Compound & Symmetry & Functional & Remark & ΔH_mix relative to Cs2MgBr4 (I4/mmm) and Cs2MgI4 (I4/mmm) [meV/atom] \\
\hline
tetragonal Cs2MgI2Br2 & I4/mmm, No. 139 & LDA & doubtful: it includes the strain energy of another functional's geometry & -26.24 \\